Al3AsS3 (No. 8) | r2SCAN+rVV10 | net magnetization 0.00 μB per atom
V2Mo2O11 (No. 5) | r2SCAN+U | static relative permittivity 36.2
Lu2Br5Cl (Pnc2) | r²SCAN | net magnetization 0.00 μB per atom
Ca5Tm10H4O10F16 (P-3m1) | GGA-PBEsol | ΔEf -3.52 eV per atom
RePt2 (No. 194) | r²SCAN | ΔEf -0.09 eV per atom
C5A3 (C5A3) | r²SCAN | bulk modulus B0 112 GPa
Cd2Sn2SbP3 (100) (No. 5) | r2SCAN+rVV10 | surface energy σ 0.71 J/m^2
CsAg (No. 221) | r²SCAN | crystal density 4.58 g/cm^3 | cohesive energy 1.67 eV per atom | N(EF) 0.025 per eV per atom
Aurivillius-phase SrBi2Ta2O9 (Cmc21), (011) surface | r²SCAN | surface energy σ 1.09 J/m^2
Na7BiMg2HgTeO12 (C2) | r²SCAN | aa component of the lattice thermal conductivity tensor at 300 K (BTE with r2SCAN force constants) 2.41 W/(m K) | phonon thermal conductivity along b at 300 K from r²SCAN Boltzmann transport calculations 2.71 W/(m K) | phonon thermal conductivity along the c axis at 300 K from r2SCAN Boltzmann transport calculations 1.34 W/(m K) | phonon mean free path at which the normalized cumulative κL reaches 0.5 (BTE with r2SCAN, T = 300 K) 16.7 nm | isotropic average of the lattice thermal conductivity tensor at 300 K without isotopic disorder (phonon Boltzmann equation, r2SCAN meta-GGA) 2.10 W/(m K) | four-phonon contribution to the total scattering rate of heat-carrying phonons at 300 K (BTE, r2SCAN) 11.6 %
SrPt2Ge2 (P21/c), (101) surface | r²SCAN | workfunction 4.03 eV
Zr3GeO (130) (No. 63) | r²SCAN | surface energy σ 1.42 J/m^2